DFT results

Q: What does MACE-MPA-0 (machine-learned potential) give for Sn3NiP4 (space group I-42m)?
A: The lowest ω_opt(Γ) (< 0 if imaginary) is 64.24 1/cm.

Q: What does DFT-PBEsol give for nordenskiöldine (CaB2SnO6) (at a pressure of 12 GPa)?
A: The lowest ω_opt(Γ) (< 0 if imaginary) is 150.4 1/cm, the average electronic part of the relative permittivity is 3.354, the zero-frequency electronic refractive index (directional average) is 1.831 and the birefringence (ne − no) is -0.140.
Experiment gives CaB2SnO6 (nordenskioldine, R-3) at ambient pressure a size of the birefringence of 0.118. Experiment gives CaB2SnO6 (nordenskiöldine, R-3) at ambient pressure a refractive index of 1.778 (at 589 nm, in the basal plane).

Q: What does PET-OMat-S (machine-learned potential) give for Rh2VTa (space group P4/mmm)?
A: The lowest ω_opt(Γ) (< 0 if imaginary) is 106.1 1/cm.

Task: estimate the DFT (r2SCAN) result for wurtzite gallium antimonide (space group P63mc) (-2.4% axial strain in the [11-20] direction).
Answer: lowest ω_opt(Γ) (< 0 if imaginary) 43.50 1/cm